adsorbed HCO on Ru(0001) with preadsorbed C2H5 at 4.9 per nm² (1.02 nm² surface supercell) was studied in rev-vdW-DF2 (remark: the layer has a lower arrangement that the search missed; the search may have missed a lower arrangement of the layer), where its Bader charge on the adsorbate (net) equals -0.53 e, its work-function difference between the surface with and without the adsorbate equals 0.01 eV and its highest unscaled harmonic adsorbate frequency ω_max equals 2758 cm-1.
an O vacancy with added 2 F near the interface of monoclinic HfO2(001) on amorphous SiO2 (1.5 Å into the monoclinic HfO2 from interface 1) was studied in HISS (remark: one site in one model; the same calculation in HSE06 missed its lab check), where its ε(0/-1) − E_VBM (monoclinic HfO2) equals 6.30 eV.
A suspended (10-11)-oriented film, 1.07 nm in thickness, of hexagonal VSi2 (space group P6_222) (23-layer slab, Si-terminated on both sides, outermost Si–Si interlayer spacing 0.60 Å before relaxation) was studied in r2SCAN (remark: magnetic here, unlike the bulk, perhaps spuriously), where its relaxed d_1,2 (top layer = 1) equals 0.039 Å, its relaxed d_2,3 (top layer = 1) equals 0.579 Å and its relaxed d_3,4 (top layer = 1) equals 0.476 Å.
An In atom (bonded to 4 O and 1 H; to 5 O without the defect; 2.13 Å from the defect) at two interstitial H from a split H2 (charge 0; as one H on metal and a hydroxyl; the metals nearest to either H are In at 1.9 Å, In at 2.1 Å, In at 2.6 Å, In at 2.6 Å and In at 3.1 Å) in amorphous-phase In2O3 was studied in r2SCAN (remark: such values missed their lab check, which had only other elements; a learned potential made the glass; includes a lasting rearrangement of the glass; the sign means little, as η is near 1), where its ¹¹⁵In NQCC (C_Q) equals 267 MHz and its quadrupolar asymmetry equals 0.99.
the breakup of surface-bound SiBr3 into an adsorbed SiBr2 fragment and one bromine adatom on the scandium/silicon-terminated (010) face of ScSi (c the shortest axis, b the longest) was studied in optB88-vdW//rev-vdW-DF2 (remark: the same calculation in rev-vdW-DF2 missed its lab check; further bonds break past the saddle), where its forward barrier Ea,fwd, referenced to the adsorbed reactant equals 0.04 eV.
Within HSE06, Ca at the Cd position (Ca(Cd)) in wurtzite CdSe (space group P6_3mc) is found to have an only stable charge state of 0.00 e.
the reactant complex of the gas-phase oxidative addition Rh(Me-amd)(CO) + CH3CH2I → Rh(Me-amd)(C2H5)I(CO) (singlet; Me-amd: N,N'-dimethylacetamidinate) was studied in ωB97M-V//ωB97X-D3(BJ) (remark: not checked against measurements), where its enthalpy minus the summed enthalpies of the isolated reactants, all at 298 K equals -107.1 kJ mol⁻¹.
Within optB88-vdW//rev-vdW-DF2, HCOOH(ads) on Cl-precovered Mo(321) with an Cl areal density of 7.2 × 10^14 cm⁻² (1.11 nm² surface supercell) (remark: the same calculation in rev-vdW-DF2 missed its lab check on clean surfaces; the layer rearranges into a higher form than its reference, and a lower one may exist) is found to have an adsorption energy E_ads (negative = bound) of -1.01 eV and a ΔE_ads relative to the clean surface (positive = weaker adsorption) of 0.75 eV.
Within transition-state theory on PBEsol with r2SCAN+rVV10's prefactor, a single hafnium adatom at the B-type step edge, with its triangular microfacet, on silver (111) (remark: the same calculation in r2SCAN+rVV10 missed its lab check on barriers; the adatom is metastable, as it's lower once it enters or rearranges the surface) is found to have an interlayer mass-transport rate per path, hopping mechanism, downward, at 25 °C of 0.00015 s⁻¹, an interlayer mass-transport rate per path, hopping mechanism, downward, at 100 °C of 0.24 s⁻¹, an interlayer mass-transport rate per path, hopping mechanism, downward, at 250 °C of 1100 s⁻¹ and an interlayer mass-transport rate per path, hopping mechanism, downward, at 400 °C of 110000 s⁻¹.
An O atom (bonded to 4 Zn; 3.66 Å from the defect) at an O vacancy holding two H (charge +2; as one H on metal and a hydroxyl; the missing O was bonded to 1 Ga and 3 Zn; nearest metals Zn at 1.7 Å, Zn at 2.0 Å, Zn at 2.9 Å, Ga at 3.0 Å and Zn at 3.1 Å) in amorphous ternary oxide containing gallium and zinc in a mole ratio of 1 to 2 was studied in HSE06 on r2SCAN geometries (remark: such values missed their lab check; a learned potential made the glass; includes a lasting rearrangement of the glass; the sign means little, as η is near 1), where its NQCC C_Q for ¹⁷O equals 2.29 MHz.
A C–vacancy defect pair (C(Si)–Va(Ge)) in zinc-blende SiGe (atomically ordered alloy, net magnetization 0 μB/cell (q = 0), 1 μB/cell (q = -1)) was studied in HSE06 (remark: the same atoms are lower as another defect; the spin is unsure; may be a broken-symmetry spin state; such energies were too low in their lab check), where its classical (Franck-Condon) emission energy for radiative electron capture at charge 0 equals 0.33 eV, its Franck-Condon photoionization energy for electron release from charge -1 equals 0.87 eV, its vertical emission energy for radiative capture of a hole by the defect in charge state -1 equals 0.22 eV and its vertical absorption energy for exciting a valence band electron to the defect at charge 0 equals 0.77 eV.
The reaction GeH3SiH3(g) + H* → SiH3* + GeH4(g) (exchange with a surface group; the molecule's Si atom gives one of its own H atoms to the leaving group, and takes the surface's) at a surface Ge atom on H-covered Ge(001)-2×1 (surface cell area 2.56 nm²) was studied in r2SCAN+rVV10, where its ZPE shift of the forward reaction barrier, from the adsorbed state equals -0.10 eV, its ZPE correction to the transition state energy, referenced to the separated reactants equals -0.07 eV, its zero-point vibrational contribution to ΔE_ads in the pre-reaction state equals 0.03 eV and its difference in zero-point energy between the separated products and the separated reactants (products minus reactants) equals -0.01 eV.
The etch step (*O)SiF3 + HCl(g) → *OH + SiClF3(g) (HCl breaking the last Si-O back bond; once the site has reacted with 2 HF; the site also has a dative bond to *NH2) on a-Si2N2O (1.7 NH2 nm⁻², 3.4 OH nm⁻², 3.4 NH nm⁻²) (reacting Si with initial Si–F 1.64, 1.64, 1.67 Å, Si–N 1.75 Å and Si–O 1.77 Å, 1.77 Å bond cleaved, 1.18 nm² supercell) was studied in transition-state theory on RPBE//r2SCAN+rVV10 (remark: r2SCAN+rVV10 missed its lab check on barriers; a higher saddle may lie on the way; its edge-sharing tetrahedra may be unusually reactive; one patch of a glass that a learned potential made; one site of one small amorphous model; the reference surface relaxed to a lower form; the surface is metastable, as it has a lower form), where its log₁₀[r(1 Torr, 25 °C)/s⁻¹] for reaction from the gas phase (r per free site) equals -43.0, its log₁₀[r(1 Torr, 250 °C)/s⁻¹] for reaction from the gas phase (r per free site) equals -23.6 and its log₁₀[r(1 Torr, 600 °C)/s⁻¹] for reaction from the gas phase (r per free site) equals -13.2.
Within PBEsol on HSE06 geometries, W at the Zr position (W(Zr)) in monoclinic ZrO2 (charge state 0, total spin 1, approximate point group C1) is found to have a total oxygen spin population of 0.48 electrons, a total tungsten spin population of 1.34 electrons and a total zirconium spin population of 0.17 electrons.
Within PBEsol ΔSCF on r2SCAN+rVV10 geometries, a C atom (in CH3; bonded to 3 H, and to Pt of the surface) of reacted SiMe3(NHSiMe3) (split into C5H16NSi2 (on Pt) and CH3 (on Pt)) on clean (111) surface of platinum (0.94 nm⁻² coverage) (remark: not checked against measurements; other products may be lower) is found to have a core-level C 1s binding-energy shift (relative to C bonded to 3 H and Si in gaseous SiMe3(NHSiMe3), after adding the adsorbate-free surface's work function) of -0.49 eV.
Within harmonic transition-state theory on RPBE//rev-vdW-DF2, the elementary step SiH3Cl* → SiH2Cl* + H* on NbSi2(10-12) (Si termination) with CH3 pre-adsorbed at 7.8 per nm² (1.53 nm² surface supercell) (remark: the surface itself rearranges; the layer rearranges into a higher form than its reference, and a lower one may exist; may include a further rebuilding of the surface) is found to have a log10(k_rev/s⁻¹) at 300 °C, per site at unit coverages of 8.5.
An ordered monolayer of the amine C18H39N (R-NH2 → RNH2*, R = octadecyl) on bare wurtzite ZnO(10-10) (2.98 molecules per nm², 1 per cell) was studied in optB88-vdW on rev-vdW-DF2 geometries (remark: not checked against measurements), where its reaction energy per molecule relative to the uncoated surface and gas-phase molecules (negative = favorable) equals -3.58 eV.
splitting of chemisorbed CH3CH2CH2CH into adsorbed CH3CH2CH2C and a hydrogen adatom on Al-terminated Ni2Al3(10-11) was studied in harmonic transition-state theory on r2SCAN+rVV10//rev-vdW-DF2 (remark: the same calculation in rev-vdW-DF2 missed its lab check on barriers), where its log10 kf(200 °C) in s⁻¹ equals 0.8, its log10 kf(300 °C) in s⁻¹ equals 3.0, its log10 kf(400 °C) in s⁻¹ equals 4.5 and its log10(k_rev/s⁻¹) at 300 °C, per site at unit coverages equals -3.4.
Within RPBE//rev-vdW-DF2, the reaction Hf(N(CH3)2)3(NH)* → Hf(HN(CH3)2)(N(CH3)2)2N* on Hf/N-terminated HfN(100) is found to have a forward barrier Ea,fwd, referenced to the adsorbed reactant of 1.73 eV.
Within LAK with a full core hole on r2SCAN geometries, an O atom (neighbours Ga at 1.86 Å (which has 4 O), Ga at 1.92 Å (4 O), Ga at 1.95 Å (3 O); 2.98 Å from the defect) at an O vacancy (charge 0; the missing O was bonded to 2 Ga and 1 Zn; nearest metals Ga at 1.6 Å, Ga at 1.7 Å, Zn at 1.8 Å, Ga at 3.7 Å and Zn at 3.9 Å) in amorphous mixed oxide of indium, gallium and zinc in the atomic proportions 1:3:2 (remark: such values missed their lab check; a learned potential made the glass) is found to have a shift in the O K-edge absorption threshold with respect to the same atom without the defect of -0.59 eV and a centre-of-gravity shift of the O K-edge absorption spectrum with respect to the same atom in the defect-free cell of 0.04 eV.
Within ωB97M(2) with measured sublimation enthalpies, the reaction Cu(hfac)(cod)(g) + 11/2 O3(g) → Cu(s) + cod(g) + 5/4 CF4(g) + 15/4 CO2(g) + 11/2 O2(g) + HF(g) (cod: 1,5-cyclooctadiene, hfac: hexafluoroacetylacetonate) (remark: the same calculation in ωB97M-V missed its lab check) is found to have a ΔH(298 K) of reaction of -23.17 eV.
aqueous Ti-O scission with H2O2 as the etching species (no O-O cleavage, Ti(OH)3-OTi(OH)3 cluster for TiO2) (extra explicit waters: 3, etchant: 1 M, path: new group binds to the metal first) was studied in ωB97M-V/C-PCM//B3LYP-D4 (remark: this method missed its lab check; the metal has fewer neighbors than in many solids, so may react far more easily than its film; the metal may hold too few waters; ωB97M-V's barriers on metals are below measured ones; forms with a further bridge, which can be much lower, were left out), where its ΔG‡(25 °C, largest rise from reactants or any earlier minimum) equals 47.4 kJ mol⁻¹ and its log10 of the Eyring rate constant per bond (s⁻¹) at 25 °C and 1 M etchant equals 4.5.
Ir at the Al position (Ir(Al)) in alpha-Al2O3 (space group R-3c) (charge -2, spin 1, about C3 symmetry, nucleus: Ir with 6 O at 2.13 to 2.32 Å, part of the defect and with the most spin) was studied in r2SCAN on HSE06 geometries (remark: this charge is never the stable one), where its net unpaired spin inside the atomic Voronoi polyhedron equals 1.515 electrons.
Within RPBE, indium segregated at the Cu(111)∥C-terminated 3C-SiC(-1-1-1) coincidence interface (interfacial solute density of one atom per 0.72 nm², 13:9 surface cells in coincidence at 13.9°, SiC side strained by -1.4% and -1.4%) (remark: the same calculation in r2SCAN missed its lab check; an idealized interface, with no sites tried inside the SiC; includes a transfer of charge that parted faces wouldn't have) is found to have a Rice-Wang embrittlement energy per solute atom, signed negative for embrittlers and positive for cohesion enhancers, solute ending up on the SiC fracture surface of -1.48 eV.